{"compound": "rhodium vanadate (RhVO4)", "space_group": "P2_1", "method": "r2SCANh", "band gap by r2SCANh [eV]": 1.15, "excess of the least direct gap over the band gap by r2SCANh [eV]": 0.12}
{"compound": "Fe11Ti(PO4)8", "space_group": "P-1", "method": "r2SCANh", "band gap by r2SCANh [eV]": 1.52}